Compound, Space group, System, Functional, Remark, Energy relative to the FM-initialized state [meV per Mn atom]
AlAsC2Mn4, P-6m2, no spin, rVV10, doubtful: it includes the strain energy of another functional's geometry, 166.8
Ni2In-type Mn2Sn, -, no spin, WC, doubtful: it includes the strain energy of another functional's geometry, 433.7
BaMn2PSb, I4mm, no spin, WC, doubtful: it includes the strain energy of another functional's geometry, 214.6
HfMn2O8Te, Cmmm, spins alternating (001) planes, optB86b-vdW+U, doubtful: it includes the strain energy of another functional's geometry, -550.9
Mn2PdAl3, P4/mmm, spins alternating (100) planes, MS-PBEl, doubtful: it includes the strain energy of another functional's geometry, 101.6
GeMn2, P6_3/mmc, no spin, LDA, doubtful: it includes the strain energy of another functional's geometry, 265.6
Al3GaMn4, Pmmm, no spin, WC, doubtful: it includes the strain energy of another functional's geometry, 313.7
TaMnSe5, P21/m, spins alternating (010) planes, vdW-DF-cx, doubtful: it includes the strain energy of another functional's geometry, -2.19
CdMnSSe, Pmm2, no spin, HSE06, doubtful: it includes the strain energy of another functional's geometry, 3947
Li5MnPt6, Immm, spins alternating (001) planes, r2SCAN, doubtful: it includes the strain energy of another functional's geometry, 15.42
B2Ba2MnO6, C2/m, spins alternating (001) planes, HSE06, doubtful: it includes the strain energy of another functional's geometry, -0.55
Cd4MnS4Se, I-4, no spin, rVV10+U, doubtful: it includes the strain energy of another functional's geometry, 4129
Al2Ge4Mn6Sc, P-6m2, spins alternating (10-11) planes, r2SCAN, doubtful: it includes the strain energy of another functional's geometry, 103.0
MnF3, Pm-3m, spins alternating (110) planes, OFR2, doubtful: it includes the strain energy of another functional's geometry, 230.8
MgMnSn, P4/nmm, spins alternating (001) planes, r2SCAN, doubtful: it includes the strain energy of another functional's geometry, 23.67
MnPd8, I4/mmm, spins alternating (001) planes, r2SCAN, doubtful, 46.02
GaGeMn, P4/nmm, no spin, LDA, doubtful: it includes the strain energy of another functional's geometry, -104.2
Mn2Ag2AsS6, C2/m, spins alternating (001) planes, HSE06, doubtful: it includes the strain energy of another functional's geometry, 4.28
Mn3Sn2Se2, R-3m, spins alternating (0001) planes, r2SCAN, doubtful: it includes the strain energy of another functional's geometry, 11.33
MnO6PdPt, P-31c, spins alternating (0001) planes, PBEsol, doubtful: it includes the strain energy of another functional's geometry, 0.89
Mn4PbSc4Si3, I4mm, no spin, rMS-RPBEl, doubtful: it includes the strain energy of another functional's geometry, 373.7
LaMnSiN, P4/nmm, spins alternating (001) planes, HSE12, doubtful: it includes the strain energy of another functional's geometry, -1.37
GeMnTe3, R-3, no spin, N12, doubtful: it includes the strain energy of another functional's geometry, 339.9
Mn2Pd4InSn, R-3m, spins alternating (10-10) planes, r2SCAN, doubtful: it includes the strain energy of another functional's geometry, 52.66
CMn2Sc2Si2, C2/m, no spin, rMS-RPBEl, doubtful: it includes the strain energy of another functional's geometry, 156.9
Au3GaMn, P2_1/m, spins alternating (010) planes, r2SCAN, doubtful: it includes the strain energy of another functional's geometry, 1.70
Rb2MnF6, P63mc, spins alternating (0001) planes, r²SCANh, doubtful: it includes the strain energy of another functional's geometry, 0.22
MnPtS2, R-3m, spins alternating (0001) planes, mBEEF, doubtful: it includes the strain energy of another functional's geometry, 17.40
AlMn2Si, I4/mmm, no spin, RPA@PBEsol, doubtful: it includes the strain energy of another functional's geometry, 158.3
BaCF2MnO3, P6_3/m, spins alternating (0001) planes, HSE06, doubtful: it includes the strain energy of another functional's geometry, 0.19
Cl6GaInMn, P312, no spin, vdW-DF-C09, doubtful: it includes the strain energy of another functional's geometry, 1524
Hf2MnPt9, P4/mmm, spins alternating (001) planes, HSE06, doubtful: it includes the strain energy of another functional's geometry, -36.24